Calculated properties

We ran r2SCAN+rVV10 with HSE06 band edges on 1L-MoTe2 on a rhodium (111) electrode (remark: this method failed a lab check: a barrier's change between two contacts, against spectra) and found that its Schottky barrier to the conduction band is 0.802 eV and its Schottky barrier to the valence band is 0.574 eV.